Crystal  Symmetry  Functional  Real permittivity ε′ at 633 nm  Imaginary part of the dielectric constant at a wavelength of 633 nm
Ni2PtSn6  P-31m  r2SCAN  -7.6  24